With PET-OMAD-S (machine-learned potential), we obtain for ScHfZr2 [Pnma] (remark: without LO-TO splitting) a highest zone-center phonon frequency of 215 cm⁻¹.
With DFT (r2SCAN), we obtain for a (001)-oriented PbSr2 surface [Pnma] (thickness t = 20.2 Å) a surface energy of 0.55 J/m².
With SG4, we obtain for a (001)-oriented La4CaN4 surface [I4/m] (thickness t = 10.5 Å) (remark: doubtful: it includes the strain energy of another functional's geometry) a surface energy of 0.53 J/m².
With DFT-LDA, we obtain for Co substituting for Fe in FeSi2 [P4/mmm] (25% Co) a density of states within about 0.4 eV of the Fermi level of 0.442 states/eV per atom, a spin polarisation near the Fermi level of 4.79 %, a net spin moment of the cell of 0.766 μB and a largest spin moment on one atom of 0.325 μB.